Computed values

Within LAK with a full core hole on r2SCAN geometries, the mean spectrum of 8 random O atoms in low-density non-crystalline InGaZnO4 (mass density 4.75 g/cm³) (pristine structure from quench run 4, 1 eV line broadening, absolute energy scale set by the measured peak of ZnO) (remark: such values missed their lab check; a learned potential made the glass) is found to have an O K-edge XANES onset energy at σ = 0.25 Mb of 531.57 eV, an O K-edge XAS intensity-weighted average energy (IWAE, 528–548 eV) of 538.47 eV and an energy of the absorption maximum in the single-peaked O K-edge spectrum of 534.3 eV.
Within r2SCAN-D4//ωB97X-D3(BJ), the HCO + H channel of gas-phase HCHO dissociation (remark: not checked against measurements) is found to have an energy required to break the bond at T = 0 K of 3.56 eV.
Within rev-vdW-DF2, the reaction Al(Me-amd)I* → Al(Me-amd)* + I* on Al/Ni-terminated NiAl(110) (Me-amd: N,N'-dimethylacetamidinate) (remark: this method puts whole depositions too far uphill) is found to have a reaction energy E_rxn, non-interacting separate adsorbates of 0.01 eV.
Within rev-vdW-DF2//r2SCAN+rVV10, the etch step (*O)3SiF + HF(g) → (*O)2SiF2 + *OH (HF breaking the Si-O back bond, with a neighbouring group of the surface as the proton's relay) on amorphous SiO2 surface with an OH density of 4.1 nm⁻² (four-coordinate silicon site, initial bond distances 1.58 Å to fluorine and 1.60, 1.61 and 1.63 Å to oxygen, 1.45 nm² cell) (remark: r2SCAN+rVV10 missed its lab check on barriers; one patch of a glass that a learned potential made; one site of one small amorphous model; the reference surface relaxed to a lower form; the surface is metastable, as it has a lower form) is found to have an activation barrier relative to the adsorbed state of 0.82 eV, an energy of the transition state relative to the isolated reactants of 0.29 eV and an activation barrier in the reverse direction of 1.62 eV.
Within optB88-vdW//r2SCAN+rVV10, the reaction benzaldehyde → C7H5O* + H* (by C-H scission) on clean (110) facet of Mo (surface cell area 1.12 nm²) (remark: not checked against measurements) is found to have a reaction energy with the products still adsorbed and the surface annealed, referenced to the separated reactants of -4.14 eV.
Within HSE06-D3(BJ)//r2SCAN+rVV10, the reaction Hf* + 4 F* + Htfac(g) → Hf vacancy + HfF3(tfac)(g) + HF(g) (tfac = trifluoroacetylacetonate) at a top Hf atom (originally bonded to 6 F) on (100) surface of HfF4 (1.52 nm² supercell) (remark: r2SCAN+rVV10 missed its lab check on which materials etch) is found to have an energy of the overall reaction per atom removed of 3.05 eV.
A C atom (bonded to 2 H, C and S) of intact adsorbed BuSH on hydroxylated monoclinic HfO2(-111), with 2.3 terminal OH and 2.3 bridging OH per nm² (coverage 0.76 per nm²) was studied in HSE06 ΔSCF on r2SCAN+rVV10 geometries (remark: its lab check passed, but had no case like this), where its BE(C 1s) relative to E_vac of the surface prior to adsorption (single-line experimental calibration) equals 290.57 eV.
the reaction Te(OH)2⁺(g) → Te(OH)(g) + OH⁺(g) was studied in ωB97M-V//ωB97X-D3(BJ) (remark: not checked against measurements), where its dissociation energy at 0 K equals 7.44 eV.
Re on In's site in zinc-blende InAs (F-43m) was studied in DD-RSH-CAM (remark: a charge may not be stable; this method missed its lab check), where its upper limit of the stable charge-state range equals 2 e.
the gas-phase reaction Ca(OtBu)2 → Ca(OH)(OtBu) + Me2C=CH2 was studied in ωB97M-V//PBE0-D3(BJ) (remark: not checked against measurements), where its ΔH‡ (298 K), one step equals 261.6 kJ/mol, its Gibbs activation energy of the one-step reaction at 298 K and 1 bar equals 261 kJ/mol, its Gibbs activation energy of the one-step reaction at 500 K and 1 bar equals 261 kJ/mol and its Gibbs activation energy of the one-step reaction at 700 K and 1 bar equals 261 kJ/mol.
Ru(Me-amd)2(CO) adsorbed on Al-terminated RuAl(100) (Me-amd: N,N'-dimethylacetamidinate) was studied in rev-vdW-DF2 (remark: this method missed its lab check), where its formation energy referenced to solid Ru and gas-phase CH4, NH3, H2O and H2 equals 6.89 eV.
Within r2SCAN ΔSCF, a C_Al-C_Al pair in corundum (alumina) (charge -2, atom: O with 3 Al at 1.74 to 1.82 Å, 2.0 Å from the defect) (remark: such values missed their lab check) is found to have a ΔE_B(O 1s) relative to the perfect crystal of -2.07 eV, an initial-state contribution to the O 1s core-level shift relative to the perfect crystal of -2.26 eV and a final-state contribution to the O 1s core-level shift relative to the perfect crystal of 0.19 eV.
Within HISS, an interstitial O2 molecule in amorphous In-Ga oxide (In:Ga = 1:1) (at a site beside a void where it rests at charge 0 as a triplet O2 molecule, with O bonded to In at 2.43 Å, and O bonded to In at 2.42 Å, Fermi level at the conduction band minimum, against O2 gas) (remark: a learned potential made the glass; not checked against measurements, and a related check on crystals missed; without dispersion; one site in one model) is found to have an E_f (q = 0) of 1.91 eV, an E_f (q = -1) of 0.47 eV and an E_f (q = -2) of -0.08 eV.
Within DD-PBE0, the O-site N dopant in amorphous InGaZnO (In/Ga/Zn = 2/1/3) (fourfold oxygen site, bonds of 2.10, 2.10 and 2.26 Å to In and 2.17 Å to Zn before defect formation) (remark: a learned potential made the glass; not checked against measurements, and a related check on crystals missed; one site in one model) is found to have an energy change on filling the oxygen vacancy from ½N2 (charge 0 before and -1 after, Fermi level at the conduction band edge, negative if favourable) of 0.31 eV and an energy change on filling the oxygen vacancy from ½N2 (charge +2 before and -1 after, Fermi level at the conduction band edge, negative if favourable) of 0.51 eV.
Within HISS, a Si dangling bond (backed by three Si) near the interface of HfO2/SiO2 on Si(001) (model 2) (in the silicon layer, 0.6 Å away from interface 4 with SiO2, bottom (001) face) (remark: one site in one model; shallow levels aren't counted) is found to have an energetically favored charge state with E_F at the VBM of silicon of 0.00 e and a q(E_F = E_C), Si of -1 e.
Within r²SCAN, an O atom (neighbours Ga at 1.95 Å (which has 5 O), Ga at 2.09 Å (5 O), In at 2.13 Å (4 O), In at 2.32 Å (6 O); 2.85 Å from the defect) at interstitial H (charge -1; as H on metal; nearest metals In at 1.8 Å, In at 2.6 Å, In at 3.2 Å, In at 3.4 Å and Ga at 3.4 Å) in amorphous In-Ga-Zn-O (In:Ga:Zn = 1:2:1) (remark: such values missed their lab check; a learned potential made the glass; usually not the lowest form at this charge) is found to have a nuclear quadrupole coupling constant C_Q of ¹⁷O of -2.88 MHz and an asymmetry parameter of the nuclear quadrupole interaction of 0.33.
Within scalar-relativistic r2SCAN, the silver–tungsten neutral-atom pair in isolation (lowest-energy state found, ratio of the interatomic potential to the unscreened nuclear repulsion) (remark: not checked against measurements; lacks spin-orbit coupling, which matters here) is found to have an interatomic screening function at 1.8 Å separation of 0.000219, an interatomic screening function at 2 Å separation of 5.94e-05, an interatomic screening function at 2.2 Å separation of -2.26e-05 and an interatomic screening function at 2.4 Å separation of -6.23e-05.
Within optB88-vdW//rev-vdW-DF2, cyclo[CH2CH2CH2CH2CH2](ads) → cyclo[CH2CH2CH2CH2CH](ads) + H(ads) over Si-terminated NbSi2 (10-12) (remark: the same calculation in rev-vdW-DF2 missed its lab check) is found to have an E_a from the adsorbed reactant of 1.34 eV and a TS energy vs. gas-phase reactant of 0.81 eV.
The etch step (*N)3SiF + HF(g) + H2O(g) → (*N)2SiF2 + *NH + H2O(g) (HF breaking the Si-N back bond, with H2O as the proton's relay) on a-Si3N4 with 4.3 NH2/nm² and 4.3 NH/nm² (attack on the 1.74 Å bond of the Si with pre-reaction bonds to F (1.61 Å) and N (1.74, 1.74, 1.75 Å), in a cell of 1.16 nm²) was studied in r2SCAN+rVV10 (remark: this method missed its lab check on barriers; a lower path may exist; its edge-sharing tetrahedra may be unusually reactive; one patch of a glass that a learned potential made; one site of one small amorphous model; the surface is metastable, as it has a lower form), where its activation barrier relative to the adsorbed reactants equals 1.94 eV, its E(TS) − E(separated reactants) equals 0.60 eV and its reverse activation energy relative to the adsorbed products equals 2.50 eV.
CH3NH_ads → CH2NH_ads + H_ads on silicon-terminated Mo5Si3(110) was studied in harmonic transition-state theory on RPBE//rev-vdW-DF2, where its 200 °C forward rate constant, log10(k/s⁻¹) equals -4.3, its 300 °C forward rate constant, log10(k/s⁻¹) equals -1.3, its 400 °C forward rate constant, log10(k/s⁻¹) equals 0.9 and its log10(k_rev/s⁻¹) at 300 °C, per site at unit coverages equals 0.6.
Within rev-vdW-DF2, cyclo[CH(SiCl3)CHCHCHCH](ads) → cyclo[CH(SiCl2)CHCHCHCH](ads) + Cl(ads) over Si-terminated Mo3Si (110) (remark: this method missed its lab check; DFT didn't follow the whole path) is found to have an E_a from the adsorbed reactant of 0.66 eV and a TS energy vs. gas-phase reactant of -0.17 eV.
Within GGA-PBEsol, Rh substituting for Al at the Σ3 (112)[1-10] symmetric tilt grain boundary in RhAl with the CsCl structure (one antisite atom per 0.87 nm²) (remark: not checked against measurements) is found to have an impurity segregation energy at the most favourable site with respect to a substitutional lattice site in bulk RhAl (negative = exothermic) of -0.91 eV.
the Cl dopant at the O site of amorphous In-Zn-O with cation ratio In:Zn = 1:5 (O site originally coordinated by three Zn (1.96, 1.98, 2.00 Å) and one In (2.23 Å), E_F at the CBM, referenced to ½Cl2 and ½O2) was studied in DD-PBE0 (remark: a learned potential made the glass; not checked against measurements; one site in one model), where its E_f (q = +1) equals 1.76 eV.
The Mo_i defect in silicon-I (charge 0, atom: Si with 4 Si at 2.33 to 2.40 Å and 1 Mo at 2.43 Å, 2.4 Å from the defect) was studied in PBEsol ΔSCF on r2SCAN geometries (remark: such values missed their lab check; one k-point can split like atoms by about 0.3 eV; the frozen core may make Si's shifts 10 to 20% too large), where its ΔE_B(Si 2p) relative to the perfect crystal equals 0.24 eV.